[r2SCAN] beta-elemental tin, Sc at infinite dilution (remark: it replaces Sn): impurity solution energy relative to its pure element = -0.48 eV, volume change = -3.2 Å³ per solute atom, strongest solute–vacancy binding energy among neighboring sites = 0.29 eV
[r2SCAN] orthorhombic zirconium digermanide [Cmcm], Ru at infinite dilution (remark: it replaces Ge; with a chemical potential of -0.13 eV for the replaced atom): impurity solution energy relative to its pure element = 0.64 eV
[r2SCAN] MnFe6Ga6 [Immm], dilute Sn solute (remark: it replaces Ga; with a chemical potential of -0.14 eV for the replaced atom): impurity solution energy relative to its pure element = 0.47 eV
[r2SCAN] tetragonal Nb3Si [I-4], P at infinite dilution (remark: it replaces Si; with a chemical potential of -1.97 eV for the replaced atom): impurity solution energy relative to its pure element = -3.04 eV